Calculated properties

* TiSi2 (Fddd), F randomly substituted for Si, concentration 18% on the silicon sublattice, 11.9 per 100 sites overall: PBEsol (remark: the lattice partly rebuilt itself on relaxing) shortest distance from F to the nearest F 2.28 Å, shortest distance from F to the nearest Ti 1.89 Å, shortest distance from F to the nearest Si 1.80 Å, shortest distance from Ti to the nearest Ti 2.78 Å, shortest distance from Ti to the nearest Si 2.43 Å, shortest distance from Si to the nearest Si 2.28 Å